Simulation summary

| crystal | symmetry | system | measured | method | remark | calculated Eg [eV] |
|---|---|---|---|---|---|---|
| Ge3S5Se | Cm | - | - | HSEsol | - | 0.89 |
| 33R-silicon carbide | R3m, No. 160 | (0001)-plane biaxial strain: +1.5% | unstrained SiC (33R, R3m): band gap 3.0 eV (4.2 K) | DD-RSH-CAM | doubtful: the result may have an error that comes from the set-up or the analysis | 4.03 |
| CsPbBiF6 | P312 | - | - | HSE | - | 4.74 |
| wurtzite cadmium sulfide | P6₃mc, No. 186 | - | band gap 2.4 eV (greenockite) | TASK | - | 2.68 |